Simulation summary

a-In–Ga–Zn–O with cation ratio In:Ga:Zn = 1:3:6, O atom (bonded to 1 In, 1 Ga and 2 Zn; 2.76 Å from the defect) at an O vacancy holding one H (charge +1; as H on metal; the missing O was bonded to 1 In, 1 Ga and 2 Zn; nearest metals Ga at 1.9 Å, Zn at 2.0 Å, Zn at 2.4 Å, In at 2.8 Å and Zn at 3.6 Å)
functional: HSE06 on r2SCAN geometries
remark: such values missed their lab check; a learned potential made the glass
quadrupole coupling C_Q of ¹⁷O: -2.49 MHz

a-In–Ga–Zn–O with cation ratio In:Ga:Zn = 4:2:3, O atom (bonded to 3 In and 1 Zn; 2.58 Å from the defect) at interstitial H (charge -1; as H on metal; nearest metals Ga at 1.8 Å, In at 1.8 Å, Zn at 2.5 Å, In at 2.8 Å and Ga at 2.8 Å)
functional: r2SCAN meta-GGA
remark: such values missed their lab check; a learned potential made the glass; usually not the lowest form at this charge
quadrupole coupling C_Q of ¹⁷O: -2.24 MHz
field-gradient asymmetry η: 0.33

amorphous In-Ga-Zn oxide (In:Ga:Zn = 1:1:4), O atom (bonded to 1 In, 1 Ga and 2 Zn; 3.61 Å from the defect) at interstitial H (charge -1; as H on metal; nearest metals Zn at 1.6 Å, Zn at 1.7 Å, Zn at 2.9 Å, Ga at 3.2 Å and In at 3.5 Å)
functional: HSE06 on r2SCAN geometries
remark: such values missed their lab check; a learned potential made the glass; usually not the lowest form at this charge; includes a lasting rearrangement of the glass
quadrupole coupling C_Q of ¹⁷O: 2.34 MHz

a-In–Ga–Zn–O with cation ratio In:Ga:Zn = 1:2:1, O atom (bonded to 2 In, 1 Ga and 1 Zn at 1.89 to 2.32 Å), pristine structure from quench run 4
functional: LAK on r2SCAN geometries
remark: such values missed their lab check; a learned potential made the glass
quadrupole coupling C_Q of ¹⁷O: -3.70 MHz

amorphous Ga-Zn oxide (Ga:Zn = 5:1), O atom (bonded to 2 Ga and 1 Zn at 1.82 to 2.05 Å) (the lower in coupling of 2 such), defect-free, quenched sample 2
functional: LAK on r2SCAN geometries
remark: such values missed their lab check; a learned potential made the glass
quadrupole coupling C_Q of ¹⁷O: 5.11 MHz

amorphous InGaZnO4, O atom (bonded to 1 Ga and 3 Zn; 3.96 Å from the defect) at an O vacancy holding one H (charge -1; as H on metal; the missing O was bonded to 3 In and 1 Ga; nearest metals In at 1.6 Å, In at 1.8 Å, In at 2.2 Å, Zn at 3.5 Å and Ga at 3.6 Å)
functional: r2SCAN meta-GGA
remark: such values missed their lab check; a learned potential made the glass; metals trap two of the electrons, and in HSE06 such forms are almost never as stable as charge +1
quadrupole coupling C_Q of ¹⁷O: 1.06 MHz
field-gradient asymmetry η: 0.68

a-In–Ga–Zn–O with cation ratio In:Ga:Zn = 5:1:3, O atom (bonded to 4 In; 2.96 Å from the defect) at an O vacancy (charge 0; the missing O was bonded to 3 In and 1 Zn; nearest metals In at 1.7 Å, In at 1.9 Å, Zn at 2.2 Å, In at 2.7 Å and In at 3.5 Å)
functional: r2SCAN meta-GGA
remark: such values missed their lab check; a learned potential made the glass
quadrupole coupling C_Q of ¹⁷O: 2.58 MHz
field-gradient asymmetry η: 0.75

In-Ga-O in the amorphous phase (In:Ga at. ratio 2:1), O atom (bonded to 3 In and 1 Ga; 2.71 Å from the defect) at interstitial H (charge -1; as H on metal; nearest metals Ga at 1.5 Å, Ga at 2.6 Å, Ga at 2.9 Å, In at 2.9 Å and In at 3.3 Å)
functional: r2SCAN meta-GGA
remark: such values missed their lab check; a learned potential made the glass; usually not the lowest form at this charge; includes a lasting rearrangement of the glass
quadrupole coupling C_Q of ¹⁷O: 1.98 MHz
field-gradient asymmetry η: 0.44

a-In–Ga–Zn–O with cation ratio In:Ga:Zn = 4:1:1, O atom (bonded to 2 In and 1 Ga; 2.87 Å from the defect) at interstitial H (charge -1; as a hydroxyl; nearest metals In at 2.6 Å, In at 2.6 Å, Zn at 2.7 Å, In at 2.8 Å and In at 2.8 Å)
functional: r2SCAN meta-GGA
remark: such values missed their lab check; a learned potential made the glass; metals trap two of the electrons, and in HSE06 such forms are almost never as stable as charge +1
quadrupole coupling C_Q of ¹⁷O: 5.09 MHz
field-gradient asymmetry η: 0.26

a-In–Ga–Zn–O with cation ratio In:Ga:Zn = 10:1:1, O atom (neighbours Ga at 1.87 Å (which has 4 O), In at 2.09 Å (5 O), In at 2.10 Å (4 O); 2.35 Å from the defect) at an O vacancy (charge 0; the missing O was bonded to 3 In; nearest metals In at 1.7 Å, In at 2.1 Å, In at 2.1 Å, In at 3.1 Å and In at 3.6 Å)
functional: r2SCAN meta-GGA
remark: such values missed their lab check; a learned potential made the glass
quadrupole coupling C_Q of ¹⁷O: 4.30 MHz
field-gradient asymmetry η: 0.06

amorphous Ga-Zn oxide (Ga:Zn = 1:1), O atom (bonded to 2 Ga and 1 Zn at 1.86 to 1.96 Å) (the higher in coupling of 2 such), defect-free, quenched sample 1
functional: r2SCAN meta-GGA
remark: such values missed their lab check; a learned potential made the glass
quadrupole coupling C_Q of ¹⁷O: 6.50 MHz
field-gradient asymmetry η: 0.39

a-In–Ga–Zn–O with cation ratio In:Ga:Zn = 1:3:2, O atom (bonded to 1 In, 1 Ga and 1 Zn; 2.94 Å from the defect) at an O vacancy holding one H (charge -1; as H on metal; the missing O was bonded to 2 In, 1 Ga and 1 Zn; nearest metals Ga at 1.8 Å, In at 1.9 Å, Zn at 2.6 Å, In at 3.0 Å and Ga at 3.6 Å)
functional: LAK on r2SCAN geometries
remark: such values missed their lab check; a learned potential made the glass; it may ionize in a larger cell; metals trap two of the electrons, and in HSE06 such forms are almost never as stable as charge +1
quadrupole coupling C_Q of ¹⁷O: 4.62 MHz

amorphous In-Ga-Zn oxide (In:Ga:Zn = 1:4:1), O atom (bonded to 2 In and 2 Ga; 2.49 Å from the defect) at an O vacancy holding one H (charge -1; as H on metal; the missing O was bonded to 1 In and 2 Ga; nearest metals Ga at 1.4 Å, In at 1.9 Å, Ga at 2.1 Å, In at 3.4 Å and Ga at 3.5 Å)
functional: HSE06 on r2SCAN geometries
remark: such values missed their lab check; a learned potential made the glass; metals trap two of the electrons, and in HSE06 such forms are almost never as stable as charge +1; the sign means little, as η is near 1
quadrupole coupling C_Q of ¹⁷O: 2.76 MHz

amorphous In-Zn oxide (In:Zn = 1:3), O atom (bonded to 2 In and 2 Zn; 2.71 Å from the defect) at an O vacancy (charge 0; the missing O was bonded to 2 In and 2 Zn; nearest metals Zn at 1.6 Å, In at 2.0 Å, Zn at 2.2 Å, In at 2.6 Å and Zn at 2.7 Å)
functional: HSE06 on r2SCAN geometries
remark: such values missed their lab check; a learned potential made the glass; it may ionize in a larger cell
quadrupole coupling C_Q of ¹⁷O: 3.31 MHz

amorphous In-Ga-Zn oxide (In:Ga:Zn = 1:1:2), O atom (bonded to 1 In, 2 Ga and 1 Zn; 3.92 Å from the defect) at an O vacancy holding one H (charge -1; as H on metal; the missing O was bonded to 2 In and 2 Zn; nearest metals In at 1.7 Å, Zn at 1.9 Å, Zn at 2.0 Å, Zn at 2.6 Å and Zn at 3.3 Å)
functional: LAK on r2SCAN geometries
remark: such values missed their lab check; a learned potential made the glass; it may ionize in a larger cell; metals trap two of the electrons, and in HSE06 such forms are almost never as stable as charge +1; includes a lasting rearrangement of the glass
quadrupole coupling C_Q of ¹⁷O: 2.70 MHz

a-In–Ga–Zn–O with cation ratio In:Ga:Zn = 5:1:6, O atom (bonded to 1 In and 3 Zn; 3.54 Å from the defect) at interstitial H (charge +1; as a hydroxyl; nearest metals In at 2.6 Å, In at 2.6 Å, In at 2.7 Å, In at 2.8 Å and Zn at 3.5 Å)
functional: r2SCAN meta-GGA
remark: such values missed their lab check; a learned potential made the glass; includes a lasting rearrangement of the glass
quadrupole coupling C_Q of ¹⁷O: -1.27 MHz
field-gradient asymmetry η: 0.66